DFT results

| Formula | Symmetry | System | Theory | Remark | Result |
|---|---|---|---|---|---|
| V3Fe4 | I4/mmm | - | mBEEF | doubtful | net magnetization 0.9 μB per atom |
| Na4BiCo3O8 | R-3m | - | PBE+U | - | unit-cell edge length a 6.306 Å; lattice constant c 16.30 Å |
| TiSn2NbSe3S5 | Pm | - | r2SCAN+D3(BJ) | - | density 4.681 g/cm^3; mean nearest-neighbour (NN) spacing 2.504 Å; unit-cell edge length a 5.950 Å; b 3.579 Å; lattice constant c 12.92 Å; lattice angle β of the conventional cell 90.59 deg |
| Rb2GeBr2I2 | I4/mmm | - | vdW-DF3-opt2 | - | elastic stiffness coefficient c13 6.72 GPa; elastic stiffness coefficient c33 33.38 GPa; elastic stiffness coefficient c44 2.63 GPa; Poisson's ratio (Hill) 0.323; longitudinal sound velocity v_l (polycrystalline) 2.594 km s⁻¹; speed of sound (shear waves, polycrystal) 1.327 km s⁻¹ |
| CdPb2O2Cl2 | C2/m | - | HSE | - | calculated minimum direct band gap 3.494 eV |
| Ta2Nb2Ni5 | Immm | - | HSE12 | - | density of states N(E) averaged over approximately E_F ± 0.2 eV 0.528 states/eV per atom |
| CaHgSn | P6_3/mmc | - | GGA-PBEsol | - | density 7.724 g/cm^3; mean nearest-neighbour (NN) spacing 2.992 Å; unit-cell edge length a 4.845 Å; lattice constant c 7.600 Å; average distance from the Hg site to its 3 nearest neighbors 2.797 Å |
| Zr6GaP2 | P-62m | +3% biaxial strain in the (0001) plane, other dimensions held | PET-OMat-S (machine-learned potential) | - | strain energy 30.01 meV/atom; avg. in-plane stress (+ = tension) 7.791 GPa |